GaSnBi (I4mm), -1% (100) biaxial strain | PET-OMAD-S (machine-learned potential) | cell volume per atom 24.9 A^3/atom
IrPdGe (P4/nmm), +1% (100) biaxial strain | PET-OMAD-S (machine-learned potential) | cell volume per atom 15.5 A^3/atom